{"compound": "GaNbO4", "space_group": "P-4m2, #115", "method": "hybrid DFT (HSE06)", "computed direct band gap [eV]": 3.743}
{"compound": "Sr2ZrSnO6", "space_group": "I4/m, #87", "system": "uniaxial [001] strain of +0.8%", "method": "DFT (PBEsol)", "static dielectric constant κ": 25.8}
{"compound": "PtAu", "space_group": "P-6m2", "method": "EAM (force field)", "min. optical phonon freq. at Γ (imag. as negative) [1/cm]": 65.55}
{"compound": "InGa2AlO6", "space_group": "Cm, #8", "method": "DFT (PBEsol)", "effective mass of electrons [m_e]": 0.25}
{"compound": "Zr2CSi", "space_group": "R-3m, #166", "system": "pressure: 2 GPa", "method": "DFT (PBE)", "electronic DOS in a window of about ±0.2 eV centered on the Fermi energy [states/eV per atom]": 0.350}
{"compound": "CoPS3", "space_group": "C2/m, #12", "method": "rev-vdW-DF2", "electronic DOS in a window of about ±0.2 eV centered on the Fermi energy [states/eV per atom]": 0.412}
{"compound": "VHfZrNbO8", "space_group": "I-4", "system": "at 6 GPa", "method": "DFT (r2SCAN)", "maximum spin magnetic moment on a single atom [μB]": 1.486}
{"compound": "ordered WS1.5Se0.5", "system": "2D sheet, uniaxial strain εxx = +1%, x ∥ shortest lattice vector", "method": "Stillinger-Weber (force field)", "strain energy per atom [meV/atom]": 1.057, "uniaxial stress as force per unit width (positive for tension) [N/m]": 1.179}
{"compound": "CoPtNi2Si4", "space_group": "Pm, #6", "method": "DFT (PBEsol)", "volume [Å3/atom]": 12.5}
{"compound": "ordered Sn0.25Si0.25Ge0.5", "space_group": "I-42d, #122", "system": "(001) biaxial strain, ε = -1%", "method": "PET-MAD-S 1.6 (machine-learned potential)", "remark": "without LO-TO splitting", "highest-frequency Γ mode without LO–TO splitting [1/cm]": 389}
{"compound": "W2Mo2SSe7", "space_group": "Pm, #6", "system": "(001) biaxial strain, ε = +3%", "method": "PET-OMat-S+D3(BJ) (machine-learned potential)", "strain energy per atom [meV/atom]": 23.29, "avg. in-plane stress (+ = tension) [GPa]": 6.130}
{"compound": "ordered HfGa0.5Al0.5", "space_group": "Cmmm, #65", "system": "(010) biaxial strain, ε = -1%", "method": "DFT (PBE)", "cell length a [Å]": 5.949, "unit cell dimension b [Å]": 8.308, "unit-cell parameter c [Å]": 2.983, "mass density [g/cc]": 10.22, "mean nearest-neighbour (NN) spacing [Å]": 2.958, "shortest Ga nearest-neighbour distance [Å]": 2.958}